{"formula": "gaseous GaF2Cl", "case": "name: chlorodifluorogallium", "xc": "PBE0-D3(BJ)//ωB97X-D3(BJ)", "vertical IE [eV]": 12.76}
{"formula": "gaseous GaClI2", "case": "name: chlorodiiodogallium", "xc": "CCSD(T)//ωB97X-D3(BJ)", "vertical IE [eV]": 9.85}
{"formula": "gaseous SnH3(NHMe)", "case": "name: trihydrido(methylamido)tin", "xc": "r2SCAN-D4//ωB97X-D3(BJ)", "remark": "not checked against measurements", "vertical IE [eV]": 8.44, "adiabatic ionisation energy [eV]": 7.76}
{"formula": "gaseous C(OH)", "case": "name: hydroxocarbon", "xc": "ωB97M-V//ωB97X-D3(BJ)", "remark": "not checked against measurements", "vertical IE [eV]": 8.50, "adiabatic ionisation energy [eV]": 7.91}
{"formula": "gaseous SbCl2(SMe)", "case": "name: dichloro(methanethiolato)antimony", "xc": "PBE0-D3(BJ)//ωB97X-D3(BJ)", "remark": "not checked against measurements", "vertical IE [eV]": 9.33, "adiabatic ionisation energy [eV]": 8.88, "electron affinity at the fixed neutral geometry [eV]": 0.45, "adiabatic electron affinity (AEA) [eV]": 1.71, "vertical photodetachment energy of the anion [eV]": 2.97}
{"formula": "gaseous SnCl4(NH3)", "case": "name: amminetetrachlorotin", "xc": "PBE0-D3(BJ)//ωB97X-D3(BJ)", "remark": "not checked against measurements", "vertical IE [eV]": 10.66, "adiabatic ionisation energy [eV]": 9.83, "electron affinity at the fixed neutral geometry [eV]": 0.98, "adiabatic electron affinity (AEA) [eV]": 2.12, "vertical photodetachment energy of the anion [eV]": 3.60}
{"formula": "gaseous SnCl2Br", "case": "name: bromodichlorotin", "xc": "B2GP-PLYP-D3(BJ)//ωB97X-D3(BJ)", "remark": "not checked against measurements", "vertical IE [eV]": 9.38, "adiabatic ionisation energy [eV]": 8.52, "electron affinity at the fixed neutral geometry [eV]": 3.34, "adiabatic electron affinity (AEA) [eV]": 4.10, "vertical photodetachment energy of the anion [eV]": 4.52}
{"formula": "gaseous PtHMe3", "case": "name: hydridotrimethylplatinum", "xc": "CCSD(T)//ωB97X-D3(BJ)", "remark": "not checked against measurements", "vertical IE [eV]": 8.41, "adiabatic ionisation energy [eV]": 7.84, "electron affinity at the fixed neutral geometry [eV]": 0.48, "adiabatic electron affinity (AEA) [eV]": 1.54, "vertical photodetachment energy of the anion [eV]": 2.41}
{"formula": "gaseous Sn(OH)(dmamp)", "case": "name: (1-dimethylamino-2-methyl-2-propoxo)(hydroxo)tin", "xc": "ωB97M-V//ωB97X-D3(BJ)", "remark": "not checked against measurements", "vertical IE [eV]": 8.29, "adiabatic ionisation energy [eV]": 7.79, "adiabatic electron affinity (rearranged anion) [eV]": 0.01, "VDE of the anion after isomerisation [eV]": 1.07}
{"formula": "gaseous Zr(OH)", "case": "name: hydroxozirconium", "xc": "ωB97M-V//ωB97X-D3(BJ)", "remark": "not checked against measurements", "vertical IE [eV]": 6.22, "adiabatic ionisation energy [eV]": 6.21, "electron affinity at the fixed neutral geometry [eV]": 0.28, "adiabatic electron affinity (AEA) [eV]": 0.44, "vertical photodetachment energy of the anion [eV]": 0.59}
{"formula": "gaseous TiF3Cl", "case": "name: chlorotrifluorotitanium", "xc": "CCSD(T)//ωB97X-D3(BJ)", "vertical IE [eV]": 12.71}
{"formula": "gaseous Si(SiH3)2", "case": "name: bis(silyl)silicon", "xc": "r2SCAN-D4//ωB97X-D3(BJ)", "remark": "this method's mean absolute error is over its lab check's limit", "vertical IE [eV]": 8.42}
{"formula": "gaseous AlO2", "case": "name: aluminium dioxide", "xc": "CCSD(T)//ωB97X-D3(BJ)", "remark": "not checked against measurements", "vertical IE [eV]": 10.51, "electron affinity at the fixed neutral geometry [eV]": 4.10, "adiabatic electron affinity (AEA) [eV]": 4.24, "vertical photodetachment energy of the anion [eV]": 4.35}
{"formula": "gaseous AlHFCl", "case": "name: chlorofluorohydridoaluminium", "xc": "ωB97M-V//ωB97X-D3(BJ)", "vertical IE [eV]": 12.18, "adiabatic ionisation energy [eV]": 11.47}
{"formula": "gaseous Ta(NEtMe)", "case": "name: (ethylmethylamido)tantalum", "xc": "r2SCAN-D4//ωB97X-D3(BJ)", "remark": "not checked against measurements; not a one-electron transition, so may not be a spectrum's first strong band", "vertical IE [eV]": 6.39}
{"formula": "gaseous SiCl2(NEtMe)", "case": "name: dichloro(ethylmethylamido)silicon", "xc": "CCSD(T)//ωB97X-D3(BJ)", "remark": "not checked against measurements", "vertical IE [eV]": 7.59, "adiabatic ionisation energy [eV]": 6.54, "electron affinity at the fixed neutral geometry [eV]": 1.17, "adiabatic electron affinity (AEA) [eV]": 2.30, "vertical photodetachment energy of the anion [eV]": 3.30}
{"formula": "gaseous Ge(allyl)2", "case": "name: bis(allyl)germanium", "xc": "PBE0-D3(BJ)//ωB97X-D3(BJ)", "remark": "not checked against measurements", "vertical IE [eV]": 7.74, "adiabatic ionisation energy [eV]": 7.29, "adiabatic electron affinity (rearranged anion) [eV]": 0.52, "VDE of the anion after isomerisation [eV]": 1.14}
{"formula": "gaseous GeH2(PMe3)", "case": "name: dihydrido(trimethylphosphine)germanium", "xc": "ωB97M-V//ωB97X-D3(BJ)", "remark": "not checked against measurements", "vertical IE [eV]": 7.56, "adiabatic ionisation energy [eV]": 6.83}
{"formula": "gaseous Co(tmeda)", "case": "name: (tetramethylethylenediamine)cobalt", "xc": "B2GP-PLYP-D3(BJ)//ωB97X-D3(BJ)", "remark": "not checked against measurements; a ground state's spin is unsure; an electronic state is unsure; not a one-electron transition, so may not be a spectrum's first strong band", "vertical IE [eV]": 4.06}
{"formula": "gaseous InH(OiPr)", "case": "name: hydrido(isopropoxo)indium", "xc": "r2SCAN-D4//ωB97X-D3(BJ)", "remark": "not checked against measurements", "vertical IE [eV]": 7.62, "adiabatic ionisation energy [eV]": 6.78, "electron affinity at the fixed neutral geometry [eV]": 1.19, "adiabatic electron affinity (AEA) [eV]": 1.76, "vertical photodetachment energy of the anion [eV]": 2.10}
{"formula": "gaseous HfCpBr", "case": "name: bromo(cyclopentadienyl)hafnium", "xc": "ωB97M-V//ωB97X-D3(BJ)", "remark": "not checked against measurements; a ground state's spin is unsure; spin-contaminated", "vertical IE [eV]": 6.75, "adiabatic ionisation energy [eV]": 6.53, "electron affinity at the fixed neutral geometry [eV]": 0.62, "adiabatic electron affinity (AEA) [eV]": 0.66}
{"formula": "gaseous Si(NMe2)2(OH)", "case": "name: bis(dimethylamido)(hydroxo)silicon", "xc": "B2GP-PLYP-D3(BJ)//ωB97X-D3(BJ)", "remark": "not checked against measurements", "vertical IE [eV]": 6.80, "adiabatic ionisation energy [eV]": 5.33, "electron affinity at the fixed neutral geometry [eV]": 0.26, "adiabatic electron affinity (AEA) [eV]": 0.99, "vertical photodetachment energy of the anion [eV]": 1.84}
{"formula": "gaseous SiFCl2I", "case": "name: dichlorofluoroiodosilane", "xc": "r2SCAN-D4//ωB97X-D3(BJ)", "remark": "this method's mean absolute error is over its lab check's limit", "vertical IE [eV]": 10.07}
{"formula": "gaseous SnMe3(NHMe)", "case": "name: trimethyl(methylamido)tin", "xc": "PBE0-D3(BJ)//ωB97X-D3(BJ)", "remark": "not checked against measurements", "vertical IE [eV]": 7.92, "adiabatic ionisation energy [eV]": 7.28}
{"formula": "gaseous CHF2O", "case": "name: difluoromethoxy radical", "xc": "r2SCAN-D4//ωB97X-D3(BJ)", "remark": "not checked against measurements", "vertical IE [eV]": 12.78, "first adiabatic ionization energy (cation relaxes to a rearranged structure) [eV]": 7.42, "electron affinity at the fixed neutral geometry [eV]": 2.92, "vertical photodetachment energy of the anion [eV]": 4.18}
{"formula": "gaseous InMe2(SiCl3)", "case": "name: dimethyl(trichlorosilyl)indium", "xc": "PBE0-D3(BJ)//ωB97X-D3(BJ)", "remark": "not checked against measurements", "vertical IE [eV]": 8.88, "adiabatic ionisation energy [eV]": 8.03, "electron affinity at the fixed neutral geometry [eV]": 0.66, "adiabatic electron affinity (AEA) [eV]": 1.30, "vertical photodetachment energy of the anion [eV]": 2.12}
{"formula": "gaseous tBu", "case": "name: tert-butyl radical", "xc": "PBE0-D3(BJ)//ωB97X-D3(BJ)", "remark": "not checked against measurements", "vertical IE [eV]": 7.15}
{"formula": "gaseous PbOCl", "case": "name: chlorooxolead", "xc": "ωB97M-V//ωB97X-D3(BJ)", "remark": "not checked against measurements", "vertical IE [eV]": 10.29, "first adiabatic ionization energy (cation relaxes to a rearranged structure) [eV]": 8.33, "adiabatic electron affinity (AEA) [eV]": 2.97, "vertical photodetachment energy of the anion [eV]": 3.43}
{"formula": "gaseous SOBr2", "case": "name: thionyl bromide", "xc": "r2SCAN-D4//ωB97X-D3(BJ)", "remark": "not checked against measurements", "vertical IE [eV]": 10.34, "adiabatic ionisation energy [eV]": 10.09, "electron affinity at the fixed neutral geometry [eV]": 1.15, "adiabatic electron affinity (AEA) [eV]": 2.81, "vertical photodetachment energy of the anion [eV]": 4.12}
{"formula": "gaseous HfH2F2", "case": "name: difluorodihydridohafnium", "xc": "r2SCAN-D4//ωB97X-D3(BJ)", "remark": "not checked against measurements", "vertical IE [eV]": 11.03, "first adiabatic ionization energy (cation relaxes to a rearranged structure) [eV]": 9.20, "electron affinity at the fixed neutral geometry [eV]": 0.31, "adiabatic electron affinity (AEA) [eV]": 0.40, "vertical photodetachment energy of the anion [eV]": 1.14}
{"formula": "gaseous ScH2", "case": "name: scandium dihydride", "xc": "B2GP-PLYP-D3(BJ)//ωB97X-D3(BJ)", "remark": "not checked against measurements", "vertical IE [eV]": 6.88, "electron affinity at the fixed neutral geometry [eV]": 0.58, "adiabatic electron affinity (AEA) [eV]": 0.64, "vertical photodetachment energy of the anion [eV]": 0.72}
{"formula": "gaseous Ti(NHMe)(OMe)3", "case": "name: trimethoxo(methylamido)titanium", "xc": "PBE0-D3(BJ)//ωB97X-D3(BJ)", "remark": "not checked against measurements", "vertical IE [eV]": 8.25, "adiabatic ionisation energy [eV]": 7.35, "adiabatic electron affinity (AEA) [eV]": 0.30, "vertical photodetachment energy of the anion [eV]": 1.01}